Simulation summary

At the r²SCAN+rVV10//rev-vdW-DF2 level, CH$_{3}$NC(CH)O/Ru(10-11) (remark: the same calculation in rev-vdW-DF2 missed its lab check) shows a formation energy relative to CH$_{4}$(g), H$_{2}$O(g), NH$_{3}$(g) and H$_{2}$(g) of 2.74 eV.
According to HISS, low-density a-InGaZnO$_{4}$ (5.24 g/cm³) with interstitial O (peroxide when q = 0, with d(O–In) = 2.14, 2.15 Å for one O, d(O–Zn) = 2.04 Å and d(O–In) = 2.28 Å for the other, ε$_{F}$ at the CBM, O-rich limit (½O$_{2}$ reference)) (remark: a learned potential made the glass; not checked against measurements, and a related check on crystals missed; a single hole may be bound too weakly; one site in one model) has a formation energy at charge -1 of -0.10 eV.
At the r²SCAN+rVV10//rev-vdW-DF2 level, BH/Rh(211) (remark: the same calculation in rev-vdW-DF2 missed its lab check; the slab's lower magnetic state isn't used) shows an energy of formation from BH$_{3}$(g) and H$_{2}$(g) of -2.70 eV.
According to r²SCAN+rVV10//rev-vdW-DF2, NHN/Mo(110) (remark: the same calculation in rev-vdW-DF2 missed its lab check) has an energy of formation from NH$_{3}$(g) and H$_{2}$(g) of -0.16 eV.